DFT results

Q: What does r2SCAN molecular dynamics give for the recoil ejection of Br from the surface of H-passivated Si(111) (one H per top-layer Si) after substitution of Br for H at 0.9 nm⁻² (PKA: outermost Br with 1 Br–Si bond to the surface, E_PKA = 4.775 eV, direction: outward normal, cell: 1.15 nm², temperature: 0 K, one trajectory)?
A: The kinetic energy of the Br along the normal (at 16.19 fs) is 3.93 eV, the kinetic energy of the Br along the normal (at 33.79 fs) is 2.81 eV, the kinetic energy of the Br along the normal (at 55.79 fs) is 1.79 eV, the kinetic energy of the Br along the normal (at 82.19 fs) is 1.05 eV and the kinetic energy of the Br along the normal (at 115.19 fs) is 0.75 eV.